Computed values

PBE run on orthorhombic ordered LaW0.5Mo0.5N3 (space group Pmm2), 10 GPa finished: density of states within about 0.2 eV of the Fermi level = 0.117 states/eV per atom
PBEsol run on hexagonal Ga2La (space group P6/mmm) finished: density of states within about 0.2 eV of the Fermi level = 0.554 states/eV per atom, mean Fermi velocity = 4.589 10⁵ m/s
PBE run on AuVO2 (space group R-3m) (remark: doubtful) finished: density of states within about 0.2 eV of the Fermi level = 0.805 states/eV per atom, mean Fermi velocity = 2.859 10⁵ m/s
PBEsol run on monoclinic Sn2AlAgLi4 (space group C2/m) finished: density of states within about 0.2 eV of the Fermi level = 0.251 states/eV per atom
PBE run on Cu6InBi (space group Pmm2), +2.4% biaxial strain in the (001) plane finished: density of states within about 0.2 eV of the Fermi level = 0.300 states/eV per atom, energy relative to the unstrained cell = 5.473 meV/atom, mean in-plane stress, positive in tension = 2.338 GPa
r²SCAN run on trigonal InCu (space group P3m1) finished: density of states within about 0.2 eV of the Fermi level = 0.347 states/eV per atom, mean Fermi velocity = 9.284 10⁵ m/s
PBE+D3(BJ) run on rhombohedral H2TaBiS6 (space group R3), same cell size and shape as H2TaNbS6 finished: density of states within about 0.2 eV of the Fermi level = 0.459 states/eV per atom
PBEsol run on cubic zirconium nitride, +2.25% [001] uniaxial strain, lateral dimensions fixed finished: density of states within about 0.2 eV of the Fermi level = 0.338 states/eV per atom, mean Fermi velocity = 9.977 10⁵ m/s, energy relative to the unstrained cell = 9.689 meV/atom, uniaxial stress, positive in tension = 11.42 GPa